Formula; Space group; expt.; Method; Remark; net spin moment [μ_B/atom]
FeO2; C2/m; -; r2SCAN+U+rVV10; -; 0.00
monoclinic chromium molybdenum fluoride (CrMoF7); P2_1; -; r2SCAN+U; -; 0.00
monoclinic rhodium zirconium telluride (RhZrTe4); P2/c; -; r2SCAN+rVV10; -; 0.00
tetragonal Ge2N; I-4; -; r2SCAN meta-GGA; -; 0.00
tetragonal Fe7Al8 intermetallic; P4/mmm; -; DFT (PBEsol); -; 0.34
monoclinic aluminum silicide (AlSi); P2/c; -; r2SCAN meta-GGA; -; 0.00
Ruddlesden-Popper Sr2ZrO4; I4/mmm; -; r2SCAN meta-GGA; -; 0.00
full-Heusler ScCo2Si; -; -; r2SCAN meta-GGA; -; 0.00
Y2Co3Zn14; R-3m; -; r2SCAN meta-GGA; -; 0.00
triclinic lanthanum manganese fluoride (LaMnF6); P-1; -; r2SCAN+U; the magnetic order is undecided; 0.50
Be6C2O3; R-3c; -; r2SCAN meta-GGA; -; 0.00
cubic lithium iron gallium oxide (LiFe4GaO8); F-43m; Li0.5Fe2Ga0.5O4 (alloy): saturation moment per atom = 0.471 μB (78 K, quenched from 1200 °C); r2SCAN+U; -; 0.00
trigonal cobalt platinum iridium telluride (CoPt2IrTe6); P-31m; -; r2SCAN+rVV10; -; 0.00
cubic gallium selenide (Ga3Se4); P-43m; -; r2SCAN+rVV10; -; 0.00
WCu3As4; P-6m2; -; r2SCAN+rVV10; -; 0.00
orthorhombic Cr3Rh5 intermetallic; Amm2; -; r2SCAN meta-GGA; -; 0.22